Calculated properties

Task: estimate the r²SCAN result for Ti$_{12}$Al$_{3}$Ge [Pmmm].
Answer: zz component of the Ge electric-field-gradient tensor in its principal axis system -1.21 ×10²¹ V/m², Ge quadrupolar asymmetry parameter η$_{Q}$ 0.18, Ge quadrupolar coupling constant C$_{Q}$ (absolute value) 5.73 MHz and highest NQR transition frequency for Ge 0.952 MHz

Task: estimate the r2SCAN+rVV10 shifted to the HSE06 gap result for ordered K$_{0.5}$Na$_{2.5}$Bi [P3m1].
Answer: static refractive index n(0) 3.18, ε$_{inf}$ 10.1, index of refraction at 589 nm 3.89, static electronic birefringence 0.176, Δn(589 nm) 0.416 and direct absorption onset at α = 1 μm⁻¹ 0.43 eV